Calculated properties

Calculations on silver on the zinc site in Sr₄Zn₂AlSi₅ (P-6m2, no. 187) (1 in 6) with OFR2 (remark: doubtful: the cells may differ in a second way, such as a distortion that only some of them made, so their differences needn't come from the stated change) yield a density of electronic states g(E) within roughly 0.4 eV on either side of the Fermi level of 0.383 states/eV per atom. With rev-vdW-DF2, we obtain for a two-dimensional crystal of ScTaS₄ (P2/m, no. 10) (3 layers) a cleavage energy of 0.37 J/m^2. With rMS-RPBEl, we obtain for Al₂GaP₃ (C2/m, no. 12) a density of electronic states g(E) within roughly 0.4 eV on either side of the Fermi level of 0.366 states/eV per atom. With vdW-DF2, we obtain for a (1 0 0)-oriented Y₂Sc₃GaN₆ surface (C2/m, no. 12) (20.6 Å film) an electron affinity (EA) of 3.09 eV. With r²SCAN, we obtain for MoP (P3m1) a cell parameter a of 3.235 Å and a lattice parameter c of 3.182 Å. With HSE06, we obtain for ruthenium on the aluminum site in 2H delafossite copper aluminum oxide (12.5% Ru) (remark: doubtful) a calculated widest DOS gap near the Fermi level EF of 1.853 eV. Calculations on cadmium on the silver site in AgAl₆ (R-3m, no. 166) (1 in 4) with PBEsol yield an energy of substitution of 0.47 eV. With PET-OMAD-S (machine-learned potential), we obtain for a (0 1 0)-oriented MoRuAl₄ surface (Cmmm, no. 65) (16.9 Å film) a specific surface energy of 1.29 J/m^2. Calculations on arsenic on the palladium site in MnP-type palladium monosilicide (Pnma, no. 62) (1 in 16) with BEEF-vdW (remark: doubtful: it includes the strain energy of another functional's geometry) yield an energy of substitution of 2.85 eV. With HSE06, we obtain for a neutral Si vacancy in LaRu2SiAs (I4mm) (25-atom cell) a density of electronic states g(E) within roughly 0.4 eV on either side of the Fermi level of 0.413 states/eV per atom. With r2SCAN+D3(BJ), we obtain for a two-dimensional crystal of Nb₂Mo₃Se₁₀ (Cm, no. 8) (1 layer) an electron affinity (EA) of 5.39 eV. With optB88-vdW, we obtain for hafnium on the tin site (6-fold site) in tritin tetroxide (P2₁/c, no. 14) (1 in 12) (remark: doubtful: it includes the strain energy of another functional's geometry) an energy of substitution of -6.28 eV.